DFT results

| formula | symmetry | theory | result |
|---|---|---|---|
| TaB3 | C2/m | DFT (r2SCAN) | reflectance (450 nm) 48 %; reflectance (550 nm) 53 %; reflectance (633 nm) 56 %; reflectance (650 nm) 57 % |
| Mg2Ag3Ga2 | Immm | DFT (r2SCAN) | nearest neighbours (Ag–Ga) 2.60 Å; nearest neighbours (Mg–Ag) 2.79 Å |
| Y4PdO7 | P-1 | DFT (r2SCAN) | energy above hull 20 meV/atom; cohesive energy 6.68 eV/atom; density 5.95 g/cm³ |
| YNb4S8 | P63/mmc | DFT (r2SCAN) | net magnetic moment 0.04 μB per atom |